Calculated properties

Formula  Symmetry  System  Functional  Shortest O-Rh interatomic distance [angstrom]
Rh  Fm-3m  Al-O pair (Al on Rh's site and interstitial O), 108-site supercell, 4.18 Å apart, sharing 1 host neighbour, O beside 4 Rh  DFT-r2SCAN  1.91